First-principles data

anatase TiO2 (I41/amd), Sc on Ti's site, charge 0, spin 1/2, about C2v symmetry, nucleus: Sc with 6 O at 2.03 to 2.24 Å, part of the defect, 2.24 Å from the atom with the most spin | r²SCAN on HSE06 geometries (remark: transition-metal guests' couplings missed their lab check; a lower, rearranged state exists) | scandium-45 isotropic hyperfine constant: -11.7 MHz | b(⁴⁵Sc) (where A∥ = a + 2b): -0.11 MHz
aluminium nitride, Sc-on-Al substitution next to an Al monovacancy (ScAl–VAl), charge 0, spin 3/2, about Cs symmetry, nucleus: Sc with 4 N at 2.00 to 2.11 Å, part of the defect, 4.44 Å from the atom with the most spin | DD-PBE0 on HSE06 geometries (remark: transition-metal guests' couplings missed their lab check) | scandium-45 isotropic hyperfine constant: -3.79 MHz | b(⁴⁵Sc) (where A∥ = a + 2b): 0.97 MHz
4H-carborundum (P63mc), F-on-C substitution next to a Sc-on-Si substitution (FC–ScSi), 4H polytype, charge -1, spin 1/2, on the hexagonal site of Si and the quasi-cubic site of C, about Cs symmetry, nucleus: Sc with 1 F at 2.02 Å and 3 C at 2.13 to 2.17 Å, part of the defect and with the most spin | r²SCAN on HSE06 geometries (remark: transition-metal guests' couplings missed their lab check) | scandium-45 isotropic hyperfine constant: 44.9 MHz | b(⁴⁵Sc) (where A∥ = a + 2b): 23.5 MHz
monoclinic ZrO2 (P21/c), Sc on Zr's site next to Sc on Zr's site, charge -1, spin 1/2, about C1 symmetry, nucleus: Sc with 7 O at 2.06 to 2.27 Å, part of the defect, 2.15 Å from the atom with the most spin | PBEsol on HSE06 geometries (remark: transition-metal guests' couplings missed their lab check; this charge is never the stable one) | scandium-45 isotropic hyperfine constant: -10.2 MHz | b(⁴⁵Sc) (where A∥ = a + 2b): 0.26 MHz